Computed values

| Formula | Space group | Functional | Result |
|---|---|---|---|
| ZnBiO2I | P2_1/m | r²SCAN+rVV10 shifted to the HSE06 gap | refractive index at long wavelengths 2.25; electronic permittivity 5.06; refractive index at 589 nm 2.35; birefringence at long wavelengths 0.138; birefringence at 589 nm 0.161; Abbe number 17 |
| NiSr2N2 | I4/mmm | r²SCAN shifted to the HSE06 gap | refractive index at long wavelengths 2.40; electronic permittivity 5.76; refractive index at 589 nm 2.63; birefringence at long wavelengths 0.463; birefringence at 589 nm 0.596; onset of direct absorption at 1 per μm 2.81 eV |
| K2PdH4 | I4/mmm | r²SCAN shifted to the HSE06 gap | refractive index at long wavelengths 1.72; electronic permittivity 2.95; refractive index at 589 nm 1.77; birefringence at long wavelengths 0.053; birefringence at 589 nm 0.043; Abbe number 17 |
| Li5Rb2B7O14 | Ama2 | r²SCAN shifted to the HSE06 gap | refractive index at long wavelengths 1.56; electronic permittivity 2.43; refractive index at 589 nm 1.57; birefringence at long wavelengths 0.017; birefringence at 589 nm 0.018; Abbe number 77 |
| Cr2MnO4 | Fd-3m | r²SCAN+U shifted to the HSE06 gap | refractive index at long wavelengths 2.11; electronic permittivity 4.45; refractive index at 589 nm 2.17; Abbe number 26; onset of direct absorption at 1 per μm 4.17 eV; calculated onset above band gap 0.26 eV |
| CH7CuN9 | C2/c | r²SCAN+rVV10 shifted to the HSE06 gap | refractive index at long wavelengths 1.76; electronic permittivity 3.11; refractive index at 589 nm 1.80; birefringence at long wavelengths 0.434; birefringence at 589 nm 0.464; Abbe number 29 |
| Ba3PbTa2O9 | P-3m1 | r²SCAN shifted to the HSE06 gap + SOC | refractive index at long wavelengths 2.12; electronic permittivity 4.51; refractive index at 589 nm 2.19; birefringence at long wavelengths 0.023; birefringence at 589 nm 0.031; Abbe number 23 |
| Zr2As2O12S | Cc | r²SCAN shifted to the HSE06 gap | refractive index at long wavelengths 1.65; electronic permittivity 2.73; refractive index at 589 nm 1.67; birefringence at long wavelengths 0.012; birefringence at 589 nm 0.013; Abbe number 45 |